According to PBEsol, AsAu5 (R32, #155) has an a-axis lattice constant of 5.040 Å, a lattice constant c of 14.09 Å, a calculated density of 17.03 g/cm^3, a mean NN distance of 2.880 Å and an average distance between As and its 12 nearest neighbours of 2.899 Å.
According to PBEsol, a (11-20)-oriented CGeSn2 surface (R3m, #160) (5.9 Å thick layer) has a surface formation energy of 0.42 J/m^2.
At the MACE-MPA-0 (machine-learned potential) level, CSi3 (R3m, #160) shows a volume of 14.7 A^3/atom.
According to PBE+rVV10L, a sheet of Pt3Se4Te2 (P3m1) (1 layer) (remark: doubtful) has a near-Fermi-level density of states (DOS, window half-width ≈ 0.2 eV) of 0.242 states/eV per atom.
According to r2SCAN, a sheet of BiSbSeTe2 has a heat of formation of -0.25 eV per atom.
According to PBEsol, a (11-20)-oriented AsSbSnZn surface (R3m, #160) (6.4 Å thick layer) has a workfunction of 4.89 eV.
At the PBE level, a (100)-oriented NbW2 surface (Fmmm, #69) (8.0 Å thick layer) shows a workfunction of 4.09 eV.
At the PBE level, the (101) surface of ThCr2Si2-type BaCo2As2 (I4/mmm) (3.8 Å film) shows a net magnetization of 0.40 μ_B/atom.
At the PBE+D3(BJ) level, a neutral Se-on-S antisite (site 3 of 7) in Mo3VS7Se (Cm) (24-atom cell, from the pure elements) shows a defect formation enthalpy ΔHf of 0.54 eV.
According to MACE-MPA-0 (machine-learned potential), DyO4Ta (P2/c, #13) (remark: not the ground state) has a bulk modulus of 139 GPa.
According to PBE, Rh5Ru (C2/m, #12) has a near-Fermi-level density of states (DOS, window half-width ≈ 0.2 eV) of 1.126 states/eV per atom.
According to PBE, a neutral vacancy on the O sublattice (site 2 of 4) in Hf3O8Zr (P2/m, #10) (24-atom simulation cell, with respect to the elemental phases) has a defect formation enthalpy ΔHf of 6.88 eV.